Simulation summary

gas-phase dissociation i-C3F7OCH3⁻ (in loosely held pieces) → CF3CF(O)CF3⁻ + CH3, parent molecule: heptafluoroisopropyl methyl ether by ωB97M-V//ωB97X-D3(BJ) (remark: not checked against measurements) → dissociation energy at 0 K 0.11 eV
formation of the Cl⁺ fragment ion from gaseous SCl3⁺ by neutral loss of SCl2 by ωB97M-V//ωB97X-D3(BJ) (remark: not checked against measurements) → dissociation energy at 0 K 5.79 eV
reaction BF2(NH3)⁺(g) → BF(NH3)⁺(g) + F(g) by ωB97M-V//ωB97X-D3(BJ) (remark: not checked against measurements; a structure keeps a stray imaginary mode) → dissociation energy at 0 K 7.40 eV
reaction RhS⁺(g) → Rh⁺(g) + S(g) by ωB97M-V//ωB97X-D3(BJ) (remark: not checked against measurements; an atom's spin-orbit lowering may be too small) → dissociation energy at 0 K 2.39 eV